According to r2SCAN, the (11-20) surface plane of Al₂NP [P3m1] (3.5 Å thick film) has a nearest-neighbor distance averaged over all atoms of 1.902 angstrom, a z_max − z_min of the slab's atomic positions of 2.728 angstrom and a separation of the closest pair of atoms of 1.772 angstrom.

According to PBEsol, ordered YTa₀.₅Nb₀.₅O₄ [C2] has a calculated Eg of 3.65 eV.

At the PBEsol level, O_N in rock-salt ZrN (1 out of 16) shows a ΔE_sub of -1.42 eV.

According to PBE+D3(BJ), the (0001) surface of alpha-Ga2O3 [R-3c] (9.1 Å film) has an electron affinity χ of 4.23 eV. Experimentally, Ga2O3 (C2/m) has an electron affinity of 4 eV.